First-principles data

PET-OMat-S (machine-learned potential) predicts that an isolated sheet of germanium selenide has a lowest optical phonon at the zone centre (negative if imaginary) of 69.12 cm⁻¹. PBEsol+D3 gives trigonal tellurium (biaxially strained by +1.5% in the (101̄0) plane) an energy relative to the unstrained cell of 3.109 meV/atom and a mean in-plane stress, positive in tension of 1.091 GPa. r²SCAN gives Ni₂ZnSi (Fm3̄m) a density of states within about 0.2 eV of the Fermi level of 0.413 states/eV per atom, a mean Fermi velocity of 7.240 10⁵ m/s, a shear modulus (Hill average) of 52.94 GPa, a Young's modulus (Hill average) of 145.9 GPa, an elastic constant C11 of 226.0 GPa and an elastic constant C12 of 185.4 GPa. GLLB-SC predicts that BaPbO3 (Imma) (-1.5% uniaxial strain along [100], other dimensions held) has a calculated band gap of 0.4 eV.